Q: What does HSE06 give for Ba2IrSbO6 [No. 225]?
A: The net moment is 0.00 μB/atom.